According to r2SCAN on HSE06 geometries, Li at the Ga position in beta-gallium oxide in C2/m, no. 12 (charge -1, spin 1/2, on the Ga site with 4 O at a mean 1.84 Å, about Cs symmetry, nucleus: Ga with 6 O at 1.84 to 2.13 Å, 4.3 Å from the atom with the most spin, mean of 2 alike) has an e²qQ/h for ⁶⁹Ga of -24.5 MHz and a local spin population from Voronoi analysis of 0.000 electrons.
According to DD-PBE0 on HSE06 geometries, Ir in an interstitial position in gallium nitride (GaN) (charge +2, spin 1/2, about Cs symmetry, nucleus: Ga with 4 N at 1.95 to 1.97 Å, 3.64 Å from the atom with the most spin) (remark: this charge is never the stable one) has an e²qQ/h for ⁶⁹Ga of -6.93 MHz and a local spin population from Voronoi analysis of 0.000 electrons.